Computed values

DFT-r2SCAN gives the (001) surface plane of ordered Hf0.5Ti0.5O2 [C2/m, No. 12] (6.5 Å film) a mean distance to the nearest neighbour of 1.893 Å, a distance between the film's outermost nuclei of 4.776 Å and a shortest distance between two atoms of 1.791 Å.

DFT-PBEsol predicts that the (10-10) surface plane of Ti2CN [R-3m, No. 166] (5.2 Å film) has a mean distance to the nearest neighbour of 1.944 Å, a distance between the film's outermost nuclei of 4.167 Å and a shortest distance between two atoms of 1.915 Å.

DFT-PBEsol gives the (110) surface of B2 CoFe [Pm-3m] (11.9 Å film) a mean distance to the nearest neighbour of 2.402 Å, a distance between the film's outermost nuclei of 10.02 Å and a shortest distance between two atoms of 2.338 Å.

DFT-PBEsol predicts that the (001) surface plane of Al2Zn [Immm, No. 71] (4.2 Å film) has a mean distance to the nearest neighbour of 2.776 Å, a distance between the film's outermost nuclei of 2.783 Å and a shortest distance between two atoms of 2.776 Å.

DFT-PBEsol gives the (11-20) surface of TaMoCN [P3m1] (7.3 Å film) a mean distance to the nearest neighbour of 2.082 Å, a distance between the film's outermost nuclei of 5.691 Å and a shortest distance between two atoms of 2.021 Å.

DFT-PBE predicts that the (110) surface of TiMoCoAu [P4mm] (9.0 Å film) has a mean distance to the nearest neighbour of 2.529 Å, a distance between the film's outermost nuclei of 6.957 Å and a shortest distance between two atoms of 2.363 Å.

DFT-PBE gives the (110) surface plane of PdPtCo2 [Pmmm, No. 47] (4.4 Å film) a mean distance to the nearest neighbour of 2.522 Å, a distance between the film's outermost nuclei of 2.290 Å and a shortest distance between two atoms of 2.463 Å.

DFT-PBEsol gives the (100) surface plane of Si3CGe2 [I-4m2, No. 119] (3.6 Å film) a mean distance to the nearest neighbour of 2.076 Å, a distance between the film's outermost nuclei of 5.850 Å and a shortest distance between two atoms of 1.804 Å.

DFT-PBEsol gives the (0001) surface of Fe2O3 [R-3c] (6.6 Å film) (remark: doubtful) a mean distance to the nearest neighbour of 1.847 Å and a shortest distance between two atoms of 1.813 Å.

DFT-PBEsol gives the (001) surface plane of NbHf2N3 [Immm, No. 71] (14.2 Å film) a mean distance to the nearest neighbour of 2.185 Å, a distance between the film's outermost nuclei of 12.57 Å and a shortest distance between two atoms of 2.129 Å.

DFT-PBEsol gives the (110) surface plane of cesium strontium chloride [Cmcm, No. 63] (12.4 Å film) a mean distance to the nearest neighbour of 2.914 Å, a distance between the film's outermost nuclei of 10.63 Å and a shortest distance between two atoms of 2.730 Å.

DFT-PBE predicts that the (100) surface plane of MnNbGe4 [C2/m, No. 12] (4.2 Å film) has a mean distance to the nearest neighbour of 2.647 Å, a distance between the film's outermost nuclei of 2.634 Å and a shortest distance between two atoms of 2.621 Å.

DFT-PBE predicts that the (010) surface of TiSi [Cmmm] (16.8 Å film) has a mean distance to the nearest neighbour of 2.641 Å, a distance between the film's outermost nuclei of 14.69 Å and a shortest distance between two atoms of 2.640 Å.

DFT-PBEsol predicts that the (11-20) surface plane of LiSbTe2 [P-3m1, No. 164] (4.3 Å film) has a mean distance to the nearest neighbour of 2.735 Å, a distance between the film's outermost nuclei of 2.592 Å and a shortest distance between two atoms of 2.712 Å.

DFT-PBEsol gives the (11-20) surface plane of Zn3BeS3Se [P3m1, No. 156] (9.4 Å film) a mean distance to the nearest neighbour of 2.222 Å, a distance between the film's outermost nuclei of 8.167 Å and a shortest distance between two atoms of 2.038 Å.

DFT-PBE predicts that the (11-20) surface plane of VTiC2 [R-3m, No. 166] (4.5 Å film) has a mean distance to the nearest neighbour of 2.033 Å, a distance between the film's outermost nuclei of 3.064 Å and a shortest distance between two atoms of 1.991 Å.

DFT-PBEsol predicts that the (010) surface plane of VWNb2O8 [Cmm2, No. 35] (10.2 Å film) (remark: not the ground state) has a mean distance to the nearest neighbour of 1.932 Å, a distance between the film's outermost nuclei of 9.548 Å and a shortest distance between two atoms of 1.822 Å.

PBE+D3(BJ) gives a sheet of Ta2Se5 [Pmmn] (2 layers) a mean distance to the nearest neighbour of 2.391 Å, a height between the outermost atoms of 11.93 Å and a mean spacing of the layers of 6.198 Å.

DFT (LDA) predicts that the (11-20) surface plane of ZnCdPF [P-6m2, No. 187] (8.1 Å film) has a mean distance to the nearest neighbour of 2.275 Å, a distance between the film's outermost nuclei of 6.714 Å and a shortest distance between two atoms of 2.220 Å.

DFT-PBEsol gives the (11-20) surface plane of ordered Ga0.5Al0.5P0.5Sb0.5 [P3m1, No. 156] (12.3 Å film) a mean distance to the nearest neighbour of 2.426 Å, a distance between the film's outermost nuclei of 11.40 Å and a shortest distance between two atoms of 2.316 Å.

DFT-PBE predicts that the (010) surface plane of MoTa [Cmmm, No. 65] (7.0 Å film) has a mean distance to the nearest neighbour of 2.754 Å, a distance between the film's outermost nuclei of 4.684 Å and a shortest distance between two atoms of 2.742 Å.

DFT-PBEsol gives the (101) surface plane of diplatinum silicide [I4/mmm, No. 139] (13.1 Å film) a mean distance to the nearest neighbour of 2.402 Å, a distance between the film's outermost nuclei of 10.93 Å and a shortest distance between two atoms of 2.358 Å.

rev-vdW-DF2 gives a two-dimensional (2D) nanosheet of scacchite (manganese chloride) (1 layer) (remark: not the ground state) a mean distance to the nearest neighbour of 2.531 Å, a height between the outermost atoms of 2.797 Å and a lattice constant a of 3.653 Å.

DFT-PBEsol gives the (10-10) surface of wurtzite GaN [P63mc] (11.0 Å film) a mean distance to the nearest neighbour of 1.892 Å, a distance between the film's outermost nuclei of 9.171 Å and a shortest distance between two atoms of 1.813 Å.